Relaxed structures from a DFT study of these cases:
- a Se vacancy with added F near the interface of amorphous Al2O3 on monolayer WSe2
- a Se vacancy near the interface of amorphous Al2O3 on monolayer WSe2

They can include metastable forms and reference structures, such as a clean host or a free molecule. Learned potentials proposed many of the starting structures, and made any amorphous part.

A periodic cell (Al64FH8O100Se32W16, charge -1), relaxed in r2SCAN+rVV10:
221
Lattice="13.1978 0 0 0 11.4296 0 0 0 19.3007" pbc="T T T"
Se 0.935 1.111 1.542
Se 4.197 1.126 1.496
Se 7.513 1.134 1.484
Se 10.811 1.118 1.526
Se 2.551 3.975 1.514
Se 5.856 3.972 1.505
Se 9.145 3.994 1.54
Se 0.903 6.836 1.528
Se 4.208 6.815 1.484
Se 7.518 6.821 1.487
Se 10.812 6.854 1.537
Se 2.552 9.695 1.491
Se 5.854 9.691 1.465
Se 9.166 9.692 1.486
Se 12.459 9.697 1.502
Se 12.449 4.011 1.567
W 5.857 0.17 3.14
W 4.209 8.729 3.137
W 7.502 8.735 3.137
W 2.575 0.158 3.183
W 9.146 0.164 3.16
W 12.468 0.16 3.179
W 0.916 3.028 3.202
W 4.204 3.025 3.177
W 7.503 3.024 3.181
W 10.795 3.029 3.194
W 2.573 5.876 3.175
W 5.862 5.882 3.163
W 9.157 5.895 3.189
W 12.449 5.901 3.213
W 0.913 8.752 3.174
W 10.81 8.751 3.181
Se 0.917 1.111 4.848
Se 4.226 1.114 4.838
Se 7.489 1.106 4.824
Se 10.804 1.101 4.821
Se 5.854 3.983 4.843
Se 0.927 6.843 4.835
Se 4.223 6.838 4.824
Se 7.497 6.852 4.834
Se 2.584 9.675 4.832
Se 5.849 9.693 4.793
Se 9.131 9.686 4.813
Se 2.567 3.978 4.862
Se 9.143 3.984 4.858
Se 12.45 3.978 4.874
Se 10.796 6.858 4.87
Se 12.461 9.698 4.85
H 1.312 7.541 7.046
F 9.224 1.872 7.229
H 1.497 0.048 7.31
H 9.467 6.362 7.434
O 12.087 0.63 7.793
O 6.827 9.103 7.827
O 9.526 10.453 7.84
O 1.332 10.663 7.812
O 1.304 2.104 7.943
O 9.366 5.532 7.905
H 7.185 8.184 7.877
Al 10.317 0.694 8.024
O 1.231 7.665 8.008
O 4.093 7.435 8.115
O 6.992 3.403 8.228
O 6.773 6.188 8.173
O 12.011 9.007 8.235
O 6.657 0.341 8.261
O 11.637 3.319 8.346
O 11.934 6.067 8.274
O 4.25 1.887 8.396
Al 12.858 2.159 8.506
O 4.312 4.697 8.532
Al 5.133 8.861 8.533
Al 7.828 10.527 8.482
O 4.143 10.3 8.55
Al 12.859 10.591 8.649
Al 5.321 3.275 8.719
Al 12.745 7.453 8.713
Al 10.838 4.8 8.799
Al 7.862 4.976 8.781
Al 5.056 0.372 8.943
Al 8.268 2.327 8.948
Al 5.248 6.265 8.924
Al 2.552 1.95 9.088
Al 2.607 7.286 9.062
Al 10.51 9.542 9.053
Al 2.337 10.258 9.327
O 9.367 1.03 9.421
O 9.228 3.776 9.434
O 11.432 10.843 9.848
O 2.203 5.797 9.87
O 5.748 8.008 9.895
O 9.788 8.274 9.945
O 2.607 0.427 10.038
O 0.674 9.95 9.992
Al 3.51 4.555 10.21
O 2.844 8.644 10.195
O 8.146 10.342 10.214
O 13.041 1.685 10.264
O 2.369 3.134 10.417
O 7.47 1.953 10.499
O 5.129 3.364 10.537
O 13.173 7.368 10.475
O 7.494 4.99 10.642
O 10.591 5.465 10.644
O 5.022 0.56 10.688
O 4.815 5.868 10.672
Al 8.536 0.543 11.044
Al 0.885 5.918 11.125
Al 11.862 0.614 11.197
Al 9.146 4.386 11.187
Al 8.493 8.896 11.227
O 13.162 4.382 11.276
Al 10.668 7.207 11.32
Al 13.107 9.192 11.415
Al 6.024 1.782 11.527
Al 0.8 2.728 11.508
Al 5.935 4.695 11.584
Al 5.668 7.595 11.562
Al 3.453 0.514 11.662
O 10.164 0.78 11.823
O 8.992 7.286 11.919
O 11.445 8.754 11.9
Al 2.941 8.624 11.987
O 10.341 3.373 12.103
O 6.847 8.792 12.121
Al 11.621 4.626 12.18
O 12.669 10.788 12.257
O 7.119 0.482 12.383
O 3.582 10.277 12.413
O 1.902 6.108 12.494
O 1.831 0.889 12.586
O 6.502 3.249 12.644
O 1.268 8.785 12.554
O 12.504 1.788 12.704
O 6.35 6.256 12.677
O 11.581 6.359 12.706
O 4.281 7.705 12.672
O 9.043 9.796 12.684
O 4.259 1.803 12.78
O 4.404 4.692 13.05
O 1.717 3.353 13.062
O 8.673 4.994 13.126
Al 8.037 6.626 13.157
Al 10.742 9.851 13.21
Al 10.516 1.844 13.27
Al 0.263 0.412 13.511
Al 2.544 5.024 13.713
Al 7.481 9.478 13.655
O 8.677 2.148 13.844
O 12.11 4.176 13.846
Al 4.91 6.378 13.84
Al 2.68 1.859 13.903
Al 5.122 3.132 13.914
Al 7.844 3.677 13.875
Al 7.461 0.898 14.023
O 10.84 11.366 14.147
Al 3.911 10.279 14.152
Al 11.763 6.956 14.338
Al 1.134 8.877 14.297
Al 0.391 3.431 14.352
O 7.892 7.851 14.42
O 10.918 8.543 14.502
O 5.515 9.847 14.673
O 0.452 10.448 14.754
O 7.857 10.809 14.786
O 3.296 0.365 14.881
O 6.098 1.7 14.873
O 0.896 1.77 14.889
O 6.472 4.221 14.88
O 3.473 6.104 14.87
O 2.825 9.018 14.876
O 10.925 2.216 15.028
O 3.602 3.099 14.958
O 1.318 4.795 15.028
O 0.18 7.551 14.979
Al 11.152 3.965 15.368
O 5.777 6.849 15.493
O 11.076 5.851 15.552
Al 10.616 0.541 15.796
O 9.378 4.103 15.983
Al 7.516 7.519 16.153
Al 10.521 8.818 16.227
O 12.735 3.515 16.273
Al 4.324 6.336 16.376
Al 5.717 10.05 16.425
O 8.945 1.093 16.478
Al 8.189 10.836 16.543
O 12.218 0.431 16.615
Al 6.045 1.665 16.648
Al 6.557 4.603 16.583
O 9.356 7.594 16.648
O 9.869 10.359 16.58
Al 0.165 10.481 16.579
Al 3.181 0.426 16.652
Al 0.261 1.773 16.692
Al 3.566 3.379 16.715
Al 0.828 4.715 16.705
Al 9.616 5.828 16.738
Al 2.988 8.878 16.688
Al 0.16 7.714 16.804
O 7.139 9.123 16.838
O 7.706 5.866 16.944
Al 8.923 2.725 17.029
O 4.777 4.697 17.019
O 12.119 8.966 16.968
O 4.024 10.298 17.012
O 6.547 0.064 17.086
O 1.484 0.415 17.111
O 4.301 1.782 17.15
O 1.308 9.081 17.06
O 7.103 3 17.244
O 1.96 3.507 17.341
O 3.687 7.514 17.399
O 0.355 6.167 17.495
O 10.198 2.78 18.234
O 10.47 5.384 18.222
H 11.385 5.695 18.235
H 11.739 2.285 18.345
O 12.744 2.112 18.425
H 10.394 3.742 18.394
H 13.102 2.88 18.895

A periodic cell (Al64FH8O100Se32W16, net moment 1 μB), relaxed in r2SCAN+rVV10:
221
Lattice="13.1978 0 0 0 11.4296 0 0 0 19.3007" pbc="T T T"
Se 0.943 1.124 1.54
Se 4.204 1.136 1.497
Se 7.522 1.143 1.484
Se 10.82 1.131 1.522
Se 2.563 3.985 1.51
Se 5.866 3.982 1.512
Se 9.149 4.008 1.54
Se 0.91 6.845 1.527
Se 4.214 6.826 1.481
Se 7.527 6.83 1.49
Se 10.82 6.865 1.532
Se 2.562 9.707 1.489
Se 5.863 9.704 1.471
Se 9.172 9.703 1.486
Se 12.466 9.702 1.495
Se 12.457 4.019 1.561
W 5.864 0.188 3.145
W 4.215 8.736 3.14
W 7.512 8.742 3.141
W 2.582 0.168 3.186
W 9.158 0.178 3.162
W 12.474 0.162 3.174
W 0.928 3.046 3.202
W 4.211 3.033 3.181
W 7.513 3.026 3.187
W 10.799 3.043 3.193
W 2.581 5.883 3.176
W 5.865 5.898 3.167
W 9.173 5.908 3.194
W 12.452 5.906 3.213
W 0.923 8.767 3.173
W 10.816 8.764 3.183
Se 0.919 1.124 4.847
Se 4.231 1.124 4.847
Se 7.5 1.114 4.837
Se 10.819 1.115 4.82
Se 5.863 3.995 4.847
Se 4.226 6.848 4.833
Se 0.932 6.853 4.833
Se 7.506 6.86 4.842
Se 2.59 9.687 4.838
Se 5.858 9.706 4.796
Se 9.14 9.698 4.819
Se 2.575 3.989 4.87
Se 9.152 3.993 4.866
Se 12.457 3.986 4.878
Se 10.808 6.87 4.878
Se 12.469 9.708 4.854
H 1.331 7.569 7.058
F 9.269 1.832 7.217
H 1.478 0.119 7.402
H 9.474 6.389 7.5
O 12.092 0.623 7.774
O 6.822 9.093 7.825
O 9.523 10.426 7.839
O 1.331 10.671 7.807
O 1.312 2.062 7.93
O 9.368 5.525 7.903
H 7.181 8.175 7.891
O 1.24 7.67 8.019
Al 10.328 0.656 8.064
O 4.095 7.424 8.12
O 6.651 0.328 8.249
O 6.993 3.387 8.218
O 6.774 6.17 8.161
O 12.014 8.997 8.232
O 11.661 3.326 8.335
O 11.929 6.071 8.256
O 4.251 1.875 8.393
Al 12.863 2.148 8.502
O 4.317 4.684 8.528
Al 5.133 8.85 8.548
O 4.139 10.287 8.549
Al 7.827 10.519 8.491
Al 12.858 10.584 8.646
Al 5.324 3.261 8.726
Al 12.75 7.444 8.718
Al 10.845 4.795 8.8
Al 7.864 4.963 8.781
Al 5.054 0.359 8.946
Al 5.254 6.252 8.928
Al 8.258 2.314 8.957
Al 2.556 1.936 9.091
Al 2.613 7.275 9.076
Al 10.508 9.517 9.051
Al 2.33 10.245 9.331
O 9.335 1.005 9.421
O 9.231 3.757 9.427
O 11.411 10.855 9.819
O 2.203 5.782 9.869
O 5.759 7.989 9.898
O 9.778 8.254 9.937
O 2.603 0.413 10.039
O 0.663 9.94 9.993
Al 3.511 4.541 10.209
O 2.845 8.637 10.202
O 8.131 10.326 10.22
O 13.04 1.669 10.256
O 2.363 3.122 10.411
O 7.456 1.943 10.503
O 5.123 3.353 10.54
O 13.182 7.352 10.473
O 7.493 4.973 10.637
O 10.592 5.452 10.637
O 5.017 0.547 10.689
O 4.812 5.855 10.672
Al 8.519 0.528 11.055
Al 0.888 5.901 11.13
Al 11.854 0.608 11.196
Al 9.147 4.372 11.185
Al 8.489 8.882 11.229
O 13.162 4.367 11.28
Al 10.661 7.189 11.32
Al 13.108 9.17 11.416
Al 6.012 1.771 11.534
Al 0.799 2.71 11.512
Al 5.933 4.685 11.586
Al 5.671 7.588 11.57
Al 3.448 0.5 11.665
O 10.156 0.772 11.819
O 8.987 7.272 11.919
O 11.44 8.739 11.879
Al 2.94 8.612 11.996
O 10.341 3.361 12.105
O 6.847 8.785 12.13
Al 11.623 4.611 12.185
O 12.647 10.768 12.258
O 7.112 0.472 12.388
O 3.576 10.267 12.42
O 1.905 6.1 12.498
O 1.822 0.882 12.583
O 6.496 3.238 12.646
O 1.265 8.775 12.558
O 12.498 1.773 12.694
O 6.351 6.245 12.679
O 11.577 6.345 12.706
O 4.283 7.694 12.677
O 9.049 9.787 12.68
O 4.256 1.792 12.781
O 1.718 3.344 13.066
O 4.403 4.684 13.058
O 8.673 4.981 13.126
Al 8.038 6.613 13.162
Al 10.753 9.848 13.197
Al 10.512 1.829 13.274
Al 0.254 0.4 13.508
Al 2.549 5.018 13.719
Al 7.495 9.467 13.657
Al 4.913 6.369 13.847
Al 2.677 1.85 13.902
O 8.674 2.136 13.853
Al 5.118 3.124 13.919
Al 7.838 3.663 13.866
O 12.112 4.164 13.851
Al 7.453 0.888 14.027
O 10.836 11.362 14.143
Al 3.908 10.272 14.158
Al 11.765 6.945 14.338
Al 1.131 8.867 14.3
Al 0.397 3.428 14.356
O 7.899 7.841 14.425
O 10.927 8.537 14.493
O 5.507 9.84 14.687
O 0.445 10.438 14.755
O 7.855 10.801 14.79
O 3.287 0.359 14.884
O 6.092 1.692 14.878
O 0.882 1.76 14.888
O 6.478 4.211 14.883
O 3.477 6.098 14.88
O 2.821 9.01 14.882
O 10.927 2.206 15.036
O 3.598 3.09 14.964
O 1.321 4.79 15.034
O 0.182 7.538 14.984
Al 11.156 3.955 15.373
O 5.785 6.837 15.501
O 11.083 5.843 15.559
Al 10.607 0.527 15.796
O 9.394 4.096 16.009
Al 7.519 7.511 16.159
Al 10.522 8.81 16.216
O 12.742 3.506 16.288
Al 4.33 6.332 16.383
Al 5.712 10.043 16.434
O 8.948 1.083 16.495
Al 8.184 10.826 16.547
O 12.204 0.41 16.625
Al 6.563 4.599 16.583
O 9.864 10.347 16.577
Al 0.158 10.465 16.579
Al 3.174 0.423 16.653
Al 6.041 1.658 16.652
Al 0.234 1.75 16.676
Al 3.571 3.381 16.721
Al 0.835 4.715 16.713
Al 9.624 5.822 16.748
O 9.361 7.587 16.653
Al 2.986 8.871 16.692
Al 0.155 7.703 16.805
O 7.137 9.115 16.849
Al 8.922 2.717 17.04
O 4.788 4.693 17.028
O 7.713 5.859 16.959
O 12.116 8.957 16.971
O 4.017 10.296 17.025
O 6.545 0.058 17.097
O 1.474 0.413 17.114
O 1.306 9.071 17.072
O 4.296 1.778 17.159
O 7.102 2.992 17.253
O 1.983 3.546 17.377
O 3.693 7.511 17.41
O 0.341 6.16 17.511
O 10.489 5.394 18.242
H 11.414 5.678 18.206
O 10.179 2.783 18.272
O 12.74 2.108 18.432
H 11.738 2.287 18.352
H 10.385 3.747 18.405
H 13.113 2.903 18.839

A periodic cell (Al64FH8O100Se32W16, net moment 1 μB), relaxed in r2SCAN+rVV10:
221
Lattice="13.1978 0 0 0 11.4296 0 0 0 19.3007" pbc="T T T"
Se 6.784 0.83 1.447
Se 3.474 6.526 1.443
Se 6.78 6.535 1.441
Se 5.123 9.399 1.434
Se 8.442 9.39 1.437
Se 0.206 0.788 1.514
Se 3.477 0.822 1.464
Se 10.097 0.827 1.459
Se 1.83 3.682 1.487
Se 5.121 3.678 1.451
Se 8.441 3.688 1.455
Se 11.746 3.713 1.534
Se 0.174 6.538 1.473
Se 10.077 6.566 1.491
Se 1.827 9.394 1.478
Se 11.736 9.397 1.46
W 3.486 2.724 3.141
W 6.777 2.742 3.114
W 10.082 2.732 3.138
W 1.834 5.598 3.14
W 5.13 5.585 3.118
W 8.424 5.587 3.127
W 0.168 8.428 3.142
W 3.494 8.422 3.113
W 6.773 8.451 3.098
W 10.092 8.468 3.142
W 5.137 11.299 3.118
W 8.433 11.286 3.107
W 11.73 11.284 3.143
W 0.203 2.715 3.162
W 11.729 5.622 3.163
W 1.858 11.298 3.159
Se 0.191 0.808 4.819
Se 3.51 0.825 4.817
Se 6.792 0.829 4.78
Se 10.069 0.802 4.774
Se 1.845 3.689 4.82
Se 5.141 3.686 4.798
Se 8.413 3.691 4.785
Se 11.742 3.696 4.801
Se 0.188 6.539 4.83
Se 3.494 6.533 4.8
Se 6.775 6.553 4.784
Se 10.059 6.559 4.814
Se 1.848 9.366 4.788
Se 5.134 9.39 4.779
Se 8.415 9.395 4.78
Se 11.728 9.398 4.826
F 10.065 2.732 6.753
H 1.772 0.002 7.21
H 1.457 8.407 7.254
H 7.51 8.791 7.564
H 9.599 6.413 7.661
O 6.891 9.517 7.742
O 9.516 9.929 7.689
O 12.36 0.857 7.849
O 1.541 10.717 7.818
Al 10.816 1.831 7.963
O 1.62 2.309 7.963
O 9.565 5.525 8.026
O 1.407 7.74 7.955
O 6.937 6.024 8.135
O 4.313 7.519 8.08
O 12.249 9.079 8.175
O 7.144 3.353 8.284
O 12.189 6.034 8.306
O 4.458 1.932 8.415
Al 8.26 10.883 8.426
O 6.927 0.654 8.464
O 9.406 1.001 8.531
Al 5.377 8.95 8.509
Al 0.054 2.238 8.623
O 11.818 3.249 8.559
O 4.438 4.745 8.562
O 4.365 10.389 8.603
Al 13.009 10.693 8.642
Al 5.472 3.345 8.748
Al 12.914 7.507 8.683
Al 8.049 4.877 8.806
Al 11.036 4.857 8.89
Al 5.46 6.319 8.897
Al 10.663 9.596 8.921
Al 5.283 0.449 9.011
Al 2.807 7.396 8.992
Al 2.82 2.053 9.14
Al 8.188 2.14 9.076
Al 2.546 10.357 9.362
O 9.387 3.61 9.463
O 2.327 5.931 9.809
O 6.026 7.991 9.806
O 11.614 10.885 9.822
O 10.12 8.318 9.973
O 0.87 10.042 9.979
O 2.822 0.525 10.07
Al 3.626 4.72 10.207
O 3.051 8.719 10.177
O 8.459 10.459 10.183
O 0.143 1.731 10.327
O 2.605 3.241 10.469
O 0.062 7.439 10.474
O 5.449 3.348 10.553
O 7.724 4.979 10.661
O 10.766 5.468 10.657
O 5.005 5.903 10.664
O 5.247 0.609 10.755
O 7.876 1.774 10.757
Al 1.04 6.012 11.109
Al 8.742 8.947 11.142
Al 12.082 0.638 11.165
Al 9.347 4.332 11.182
O 0.167 4.439 11.276
Al 10.927 7.292 11.311
Al 0.09 9.288 11.404
Al 8.692 0.281 11.483
Al 5.896 7.65 11.5
Al 6.267 1.804 11.606
Al 1.045 2.79 11.58
Al 6.142 4.72 11.59
Al 3.666 0.604 11.695
O 10.388 0.873 11.737
O 9.259 7.419 11.965
Al 3.142 8.69 11.97
O 11.658 8.847 11.992
O 7.065 8.875 12.03
O 10.555 3.423 12.152
Al 11.824 4.682 12.194
O 12.922 10.885 12.24
O 2.143 6.16 12.425
O 3.747 10.358 12.422
O 1.462 8.836 12.527
O 7.19 0.385 12.613
O 2.037 1.027 12.589
O 6.575 6.332 12.635
O 4.513 7.788 12.623
O 9.19 10.048 12.57
O 12.695 1.86 12.73
O 6.73 3.282 12.688
O 11.811 6.423 12.687
O 4.472 1.877 12.827
O 1.937 3.458 13.101
O 4.641 4.759 13.057
Al 8.255 6.721 13.145
O 8.887 5.082 13.157
Al 10.883 9.919 13.23
Al 10.75 1.895 13.256
Al 0.483 0.506 13.499
Al 7.533 9.633 13.608
Al 2.758 5.12 13.701
O 8.87 2.177 13.823
Al 5.136 6.464 13.803
Al 2.899 1.959 13.933
Al 8.085 3.748 13.903
O 12.328 4.255 13.852
Al 5.346 3.212 13.954
O 10.977 0.022 14.129
Al 7.653 0.969 14.19
Al 4.092 10.366 14.152
Al 11.926 7.059 14.313
Al 1.318 8.967 14.267
Al 0.61 3.544 14.389
O 8.051 7.994 14.371
O 11.044 8.632 14.515
O 5.716 9.934 14.646
O 0.648 10.543 14.74
O 3.689 6.213 14.83
O 8.074 10.833 14.843
O 3.484 0.448 14.897
O 1.11 1.869 14.902
O 6.697 4.283 14.897
O 3.013 9.095 14.855
O 6.281 1.78 14.97
O 11.119 2.293 15.034
O 3.818 3.187 14.993
O 1.537 4.923 15.034
O 0.342 7.656 14.953
Al 11.345 4.046 15.351
O 11.241 5.933 15.512
O 5.987 6.934 15.46
Al 10.789 0.628 15.795
O 9.553 4.167 15.961
Al 7.704 7.612 16.11
Al 10.698 8.916 16.247
O 12.954 3.617 16.256
Al 4.535 6.424 16.343
O 9.094 1.177 16.448
Al 5.91 10.126 16.418
O 12.4 0.515 16.604
Al 6.764 4.682 16.592
O 9.538 7.683 16.638
O 10.07 10.46 16.646
Al 0.356 10.568 16.567
Al 8.376 10.884 16.591
Al 3.365 0.51 16.667
Al 6.225 1.742 16.737
Al 0.435 1.852 16.666
Al 3.775 3.478 16.745
Al 1.043 4.828 16.707
Al 9.799 5.912 16.705
Al 3.177 8.95 16.664
Al 0.342 7.809 16.776
O 7.906 5.956 16.925
O 7.313 9.186 16.859
Al 9.102 2.803 17.029
O 4.99 4.796 17.017
O 12.31 9.064 16.958
O 1.5 9.166 17.038
O 4.213 10.374 16.992
O 6.734 0.127 17.129
O 1.663 0.503 17.119
O 4.475 1.864 17.206
O 7.291 3.086 17.3
O 2.185 3.664 17.379
O 3.89 7.593 17.375
O 0.526 6.271 17.486
O 10.372 2.857 18.235
O 10.702 5.448 18.161
H 11.62 5.756 18.151
H 11.954 2.428 18.338
O 12.958 2.256 18.396
H 10.573 3.822 18.37
H 0.166 3.013 18.84

A periodic cell (Al64FH8O100Se32W16, net moment 1 μB), relaxed in r2SCAN+rVV10:
221
Lattice="13.1978 0 0 0 11.4296 0 0 0 19.3007" pbc="T T T"
Se 11.559 0.944 1.447
Se 1.699 0.987 1.383
Se 4.98 0.979 1.379
Se 8.29 0.978 1.394
Se 3.335 3.818 1.424
Se 6.653 3.819 1.428
Se 4.997 6.649 1.405
Se 1.69 6.658 1.416
Se 8.303 6.656 1.421
Se 0.039 9.513 1.398
Se 3.33 9.524 1.381
Se 6.642 9.507 1.357
Se 9.947 9.525 1.392
Se 9.947 3.845 1.509
Se 0.042 3.86 1.516
Se 11.595 6.658 1.455
W 0.081 0.006 3.044
W 3.337 0.009 3.047
W 4.99 8.577 3.042
W 6.62 11.414 3.018
W 11.583 2.848 3.133
W 1.703 2.855 3.111
W 4.99 2.872 3.082
W 8.294 2.865 3.112
W 3.344 5.719 3.09
W 6.646 5.715 3.096
W 9.935 5.748 3.135
W 0.061 5.758 3.141
W 1.699 8.563 3.067
W 8.296 8.582 3.057
W 11.581 8.565 3.081
W 9.909 11.421 3.078
Se 1.706 0.94 4.748
Se 4.994 0.942 4.718
Se 8.223 0.919 4.711
Se 11.626 0.9 4.702
Se 4.997 6.688 4.745
Se 0.047 9.533 4.721
Se 3.352 9.534 4.719
Se 6.63 9.536 4.697
Se 9.934 9.52 4.74
Se 0.05 3.816 4.797
Se 3.351 3.814 4.771
Se 6.632 3.815 4.773
Se 9.937 3.828 4.796
Se 1.726 6.69 4.779
Se 8.268 6.703 4.77
Se 11.592 6.698 4.803
F 9.957 1.671 6.515
H 1.413 11.16 7.212
H 1.078 8.452 7.403
H 9.248 6.252 7.486
O 9.405 10.342 7.743
Al 10.232 0.596 7.784
O 12.025 0.577 7.808
H 7.153 8.468 7.831
O 1.188 10.465 7.847
O 1.106 2.143 7.938
O 6.673 9.314 7.862
O 9.168 5.42 7.957
O 1.029 7.68 7.99
O 6.571 6.089 8.144
O 3.941 7.472 8.117
O 6.32 0.419 8.307
O 11.723 6.053 8.332
O 11.85 9.002 8.287
O 3.994 1.895 8.436
O 6.786 3.348 8.391
O 11.444 3.301 8.436
Al 12.675 2.15 8.519
Al 5.034 8.896 8.548
Al 7.757 10.894 8.488
O 4.106 4.691 8.555
O 3.934 10.264 8.649
O 8.834 1.016 8.697
Al 12.555 7.434 8.735
Al 12.679 10.579 8.707
Al 5.087 3.251 8.771
Al 7.653 4.939 8.842
Al 10.65 4.774 8.874
Al 5.074 6.269 8.925
Al 4.775 0.377 9.019
Al 2.434 7.308 9.023
Al 10.298 9.529 9.037
Al 2.317 1.972 9.108
Al 7.966 2.344 9.271
Al 2.167 10.236 9.422
O 9.023 3.724 9.595
O 1.959 5.829 9.822
O 11.173 10.893 9.827
O 5.631 7.947 9.869
O 9.56 8.265 9.932
O 2.405 0.444 10.054
O 0.473 10.018 10.08
Al 3.267 4.599 10.194
O 2.616 8.606 10.242
O 8.004 10.422 10.199
O 12.866 1.698 10.288
O 2.157 3.168 10.439
O 12.934 7.402 10.51
O 4.965 3.336 10.584
O 7.277 5.009 10.694
O 10.367 5.505 10.689
O 4.578 5.87 10.684
O 4.802 0.561 10.768
O 7.38 1.741 10.781
Al 0.683 5.968 11.12
Al 11.638 0.656 11.178
Al 8.258 8.922 11.17
O 12.963 4.436 11.304
Al 8.933 4.457 11.29
Al 10.45 7.254 11.322
Al 12.865 9.217 11.449
Al 8.241 0.259 11.497
Al 0.597 2.769 11.527
Al 5.784 1.763 11.647
Al 5.702 4.705 11.621
Al 5.449 7.62 11.552
Al 3.218 0.534 11.696
O 9.931 0.887 11.73
O 11.182 8.819 11.883
O 8.799 7.4 11.984
Al 2.675 8.567 12.036
O 6.614 8.859 12.075
O 10.135 3.456 12.197
Al 11.426 4.695 12.21
O 12.382 10.824 12.3
O 3.294 10.284 12.431
O 1.753 6.2 12.459
O 6.752 0.35 12.648
O 1.599 0.966 12.59
O 1.004 8.812 12.596
O 8.768 10.037 12.565
O 12.262 1.829 12.708
O 6.288 3.267 12.706
O 6.137 6.307 12.683
O 11.373 6.434 12.719
O 4.09 7.75 12.695
O 4.047 1.835 12.827
O 1.518 3.431 13.082
O 4.205 4.736 13.087
O 8.442 5.082 13.153
Al 7.803 6.726 13.181
Al 10.508 9.952 13.171
Al 10.301 1.9 13.259
Al 0.038 0.476 13.507
Al 7.086 9.637 13.632
Al 2.348 5.102 13.715
O 8.435 2.174 13.821
Al 2.47 1.924 13.919
Al 7.653 3.742 13.922
O 11.926 4.253 13.864
Al 4.715 6.433 13.861
Al 4.915 3.191 13.978
O 10.515 0.036 14.123
Al 7.237 0.957 14.216
Al 3.66 10.321 14.156
Al 11.511 7.053 14.341
Al 0.888 8.946 14.33
Al 0.203 3.527 14.38
O 7.609 7.994 14.397
O 10.665 8.657 14.482
O 5.288 9.915 14.663
O 0.213 10.524 14.761
O 3.062 0.415 14.89
O 0.677 1.844 14.884
O 6.265 4.288 14.911
O 3.269 6.173 14.88
O 2.587 9.063 14.896
O 7.641 10.816 14.864
O 5.859 1.775 14.986
O 10.689 2.294 15.034
O 3.383 3.15 15.002
O 1.122 4.894 15.043
O 13.12 7.625 15.003
Al 10.933 4.038 15.354
O 10.825 5.922 15.532
O 5.556 6.924 15.511
Al 10.357 0.624 15.791
O 9.109 4.172 15.924
Al 7.275 7.609 16.135
Al 10.278 8.924 16.217
O 12.535 3.592 16.267
O 8.648 1.167 16.415
Al 4.104 6.402 16.394
Al 5.486 10.119 16.434
O 11.97 0.496 16.592
Al 0.015 1.82 16.641
Al 6.344 4.676 16.61
O 9.12 7.683 16.606
Al 13.121 10.547 16.586
Al 7.951 10.872 16.608
Al 2.946 0.488 16.658
Al 0.617 4.809 16.721
Al 9.367 5.911 16.705
Al 2.749 8.93 16.708
O 9.647 10.459 16.651
Al 5.804 1.733 16.755
Al 3.348 3.458 16.757
Al 13.104 7.787 16.824
O 7.484 5.954 16.947
O 6.889 9.181 16.885
Al 8.687 2.793 16.986
O 4.572 4.768 17.044
O 11.875 9.05 16.97
O 3.791 10.356 17.01
O 1.243 0.474 17.096
O 1.068 9.146 17.072
O 6.31 0.118 17.15
O 4.049 1.843 17.211
O 6.883 3.076 17.297
O 1.768 3.661 17.403
O 3.447 7.567 17.424
O 0.088 6.242 17.52
O 10.02 2.811 18.124
O 10.232 5.453 18.178
H 11.152 5.752 18.163
H 11.63 2.349 18.335
H 10.212 3.773 18.282
O 12.625 2.177 18.389
H 13.033 2.953 18.809
